magnesium zirconium nitride MgZrN$_2$ (R$\bar{3}$m); HSE06; calculated energy gap 2.04 eV
Zr$_8$Ge$_7$SiO$_{32}$ (I$\bar{4}$); HSE06; calculated energy gap 5.84 eV
CaBi2Ta2O9 (Cmc21); HSE06; calculated energy gap 4.19 eV
BaSrZrSnO$_6$ (F$\bar{4}$3m), start: r²SCAN; GW (G0W0@r²SCAN); calculated energy gap 6.63 eV